Simulation summary

crystal	case	method	mean bond length of lanthanum atoms [Å]	mean bond length of tantalum atoms [Å]
La-Ta co-doped m-HfO2 (P21/c), 6.25 cat% La and 6.25 cat% Ta	in-plane lattice fixed to the polar phase's (001) plane at +2% biaxial strain, most stable orientation of this phase, one Hf28La2Ta2O64 special quasirandom structure	r2SCAN+rVV10	2.350	2.034